| Crystal | Symmetry | Case | Theory | Remark | Result |
|---|---|---|---|---|---|
| the gas-phase dissociative ionization e⁻ + Ta(NtBu)(OH)2 → Ta(OH)2⁺ + NtBu + 2 e⁻ | - | - | ωB97M-V//ωB97X-D3(BJ) | not checked against measurements; a ground state's spin is unsure | thermochemical threshold energy at 0 K 12.65 eV |
| O vacancy in the vicinity of the a-SiO₂/a-Al₂O₃ interface | - | distance to interface 1 = 4.4 Å, in a-Al₂O₃, Al coordination number 3 | DFT (r2SCAN) | one site in one model; a metastable level in HSE06; includes a wider rearrangement of the stack; the same calculation in HSE06 missed its lab check | transition level above valence band of amorphous Al2O3 (+1/0) 2.69 eV |
| polar Pca2₁ ZrO₂ containing Be on 3.12% of cation sites together with compensating O-site vacancies on 1.56% of O sites | - | (001) film, ε_xx = ε_yy = -2%, single SQS cell (Zr₃₁BeO₆₃) | r2SCAN+rVV10 | not checked against measurements | lattice constant a 5.164 Å; lattice constant b 4.976 Å; lattice constant c 5.143 Å |
| amorphous In-Ga mixed oxide with a molar In-to-Ga ratio of 2:1 | - | In atom (bonded to 5 O; to 6 O without the defect; 3.65 Å from the defect) at an O vacancy holding one H (charge +1; as H on metal; the missing O was bonded to 2 In and 1 Ga; nearest metals In at 2.0 Å, In at 2.1 Å, Ga at 2.8 Å, In at 3.1 Å and Ga at 3.2 Å) | DFT (r2SCAN) | such values missed their lab check, which had only other elements; a learned potential made the glass; includes a lasting rearrangement of the glass | quadrupole coupling C_Q of ¹¹⁵In 256 MHz; field-gradient asymmetry η 0.27 |
| pristine W(110) | - | ordered monolayer of the phosphonic acid C4H11O3P (R-PO(OH)2 → RPO3* + H2, R = butyl), molecules packed at 3.54 per nm², 1 to a cell | BEEF-vdW on rev-vdW-DF2 geometries | not checked against measurements | reaction energy per molecule (from the uncoated surface and the gas, negative if favourable) -3.17 eV; work function of the uncoated surface 5.06 eV |
| OH-terminated amorphous SiO₂ (4.1 OH nm⁻²) | - | reaction O-H* + SiH(NMe2)3 → O-SiH(NMe2)2* + HNMe2 (SiH(NMe2)3 = tris(dimethylamino)silane), A = 1.45 nm² per cell | ωB97M-V//r2SCAN+rVV10 | not checked against measurements; one patch of a glass that a learned potential made; the slab has a lower form | reaction energy (from the separated reactants to the adsorbed products) -1.29 eV; reaction energy (from the separated reactants to the separated products) -1.02 eV; desorption energy of the gaseous product 0.27 eV |
| Ti–Co pair (neutral atoms, isolated) | - | lowest state found, E(AB) − E(A) − E(B) | scalar-relativistic PBE0 | not checked against measurements | interaction energy (1.1 Å apart) 29.30 eV; interaction energy (1.2 Å apart) 15.38 eV; interaction energy (1.3 Å apart) 7.258 eV; interaction energy (1.4 Å apart) 2.771 eV; interaction energy (1.5 Å apart) 0.478 eV; interaction energy (1.6 Å apart) -0.566 eV |
| AlCl3 | C2/m | - | r2SCAN+rVV10//rev-vdW-DF2 | not checked against measurements | harmonic enthalpy of formation at 298 K (from solid Al and Cl2 gas at 1 bar) -1.839 eV/atom |
| Si-O bond cleavage in Si(OH)₃-OH by NH₃ in aqueous solution | - | 3 additional explicit water molecules, 1 M etchant, associative mechanism | DLPNO-CCSD(T)/CBS//B3LYP-D4 plus ωB97M-V/SMD solvation | this method missed its lab check; in ωB97M-V/SMD it lies below a neighboring minimum, so is no barrier from that side | Gibbs energy of the second transition state relative to the separated reactants (2 H transfers, 25 °C) 115.3 kJ/mol; Gibbs energy of the third transition state relative to the separated reactants (Si-O breaks and H transfer, 25 °C) 118.0 kJ/mol |
| an isolated pair of neutral Cr and Fe atoms | - | lowest electronic state found, positive if the Fe end is positive | scalar-relativistic r2SCAN | - | dipole moment (0.2 Å apart) 0.98 D; dipole moment (0.25 Å apart) 0.31 D; dipole moment (0.3 Å apart) 0.29 D; dipole moment (0.35 Å apart) 0.60 D; dipole moment (0.4 Å apart) 0.09 D; dipole moment (0.45 Å apart) -3.46 D |
| single adsorbed Mo atom on Mo(110) surface-alloyed with Cr to 25% of the top layer | - | - | DFT-PBEsol | the added element's arrangement is assumed | distance to the nearest Cr atom (at its lowest site) 2.19 Å; height above the clean surface's outermost atom (at its lowest site) 1.65 Å; Bader charge (at its lowest site) -0.13 e; magnitude of its Hirshfeld spin moment (at its lowest site) 0.00 μB |
| single O atom inserted into amorphous W₂N | - | averaged over cells | r2SCAN on a learned potential's geometries | one hop may have a higher saddle; a learned potential made the glass | mean hop length along the easiest endless path 1.4 Å |
| c-boron nitride | - | pair made of boron-site aluminum and the boron vacancy, in the lowest-energy configuration along its migration path | DFT-PBEsol | a rival form or path lies close; not checked against measurements | lowest principal value of the elastic dipole (positive if it expands the crystal) (charge -3, Fermi level at the valence band top) 19.4 eV; middle principal value of the elastic dipole (positive if it expands the crystal) (charge -3, Fermi level at the valence band top) 29.9 eV; highest principal value of the elastic dipole (positive if it expands the crystal) (charge -3, Fermi level at the valence band top) 34.0 eV |
| InGaZnO4 (R3m) with Ca on 6.25% of the Zn sites (7.7×10²⁰ cm⁻³) | - | crystal with Ga and Zn in separate layers, periodic array of neutral dopants, at the undoped r2SCAN lattice, no spin-orbit coupling | TASK on r2SCAN geometries | not checked against measurements | shift of the valence band edge on doping (aligned at the host's cores) -0.039 eV; spectral weight kept by the valence band edge 93 %; share of the valence band edge on Ca 0.3 %; shift of the conduction band edge on doping (aligned at the host's cores) 0.045 eV; spectral weight kept by the conduction band edge 98 %; share of the conduction band edge on Ca 0.1 % |
| Ge vacancy near the SiO₂/strained Si₀.₇₅Ge₀.₂₅(001) interface (in-plane lattice parameter of Si) | - | 6.3 Å into the Si0.75Ge0.25 from interface 1, at a site bonded to 1 Ge + 3 Si, Fermi level at the VBM of Si0.75Ge0.25, against Ge | hybrid DFT (HSE06) | one site in one model; a nearby site is lower; a lower state of another sort isn't counted; not converged with the cell's size; not checked against measurements | formation energy (charge -2) 5.02 eV |
| B–K pair (neutral atoms, isolated) | - | lowest state found, E(AB) − E(A) − E(B) | scalar-relativistic ωB97M-V | not checked against measurements | interaction energy (0.7 Å apart) 116.0 eV; interaction energy (0.8 Å apart) 72.93 eV; interaction energy (0.9 Å apart) 45.57 eV; interaction energy (1 Å apart) 28.82 eV; interaction energy (1.1 Å apart) 18.68 eV; interaction energy (1.2 Å apart) 12.54 eV |